| crystal | case | method | remark | IR band intensity per simulation cell (electric field along the surface normal) [km/mol] |
|---|---|---|---|---|
| otherwise hydrogen-covered silicon (110) face | band of the Ge-H stretch of GeH bonded to Ge and two Si (one mode per cell) at the reacting site after the step Si2H6(g) → Si2H5* + H* (at two bonded surface atoms (bare Ge and bare Ge)), 1.3 nm² cell | rev-vdW-DF2 | not checked against measurements; the product may have lower forms | 9.3 |
| amorphous SiO2 surface with 4.1 OH groups per nm² | band of the umbrella of CH3 bonded to N (3 modes per cell) at the reacting site after the step O-H* + Hf(NEtMe)4 → O-Hf(NEtMe)3* + HNEtMe, 1.5 nm² cell | rev-vdW-DF2 | not checked against measurements; one small patch, and a learned potential made the glass; the product may have lower forms | 1.9 |
| hydroxylated α-Al2O3(0001), with 15.3 bridging OH per nm² | band of the bend of OH bonded to two Al and Hf (the higher in wavenumber of 2 such; 2 modes per cell) at the reacting site after the step O-H* + HfCl4 → O-HfCl3* + HCl, 1.4 nm² cell | rev-vdW-DF2 | not checked against measurements; the product may have lower forms | 95 |
| β-Si3N4(0001) surface terminated with 6.0 NH2 and 6.0 NH per nm² | band of the bend of NH bonded to two Si (mixed with the torsion of NH2 bonded to Si; the 4th highest in wavenumber of 4 such; one mode per cell) at the reacting site before the step N-HfCl3* + NH3 → N-HfCl2(NH2)* + HCl (earlier: HfCl4 binds at N-H and loses Cl as HCl), 1.5 nm² cell | rev-vdW-DF2 | not checked against measurements | 0.4 |